Calculated properties

- MnGa2TeS3 [P1]: DFT (r2SCAN) electron effective mass at 22° from the b axis 1.2 m_e, electron m* at 10° relative to the c axis 1.8 m_e, effective mass of conduction electrons along a direction inclined 14° to the reciprocal lattice vector a* 3.9 m_e